First-principles data

MoCu [P2₁/m] by DFT (r2SCAN) => density 9.740 g/cm³, mean distance to the nearest neighbour 2.511 Å, lattice constant a 2.558 Å, lattice constant b 4.265 Å, lattice constant c 5.017 Å, β of the conventional cell 96.47 °
ordered MgPbS₀.₅Se₁.₅ [P3m1] by hybrid DFT (HSE06) => density 4.852 g/cm³, mean distance to the nearest neighbour 2.669 Å, lattice constant a 4.313 Å, lattice constant c 15.55 Å, mean distance from the Pb site to its 4 nearest neighbours 2.915 Å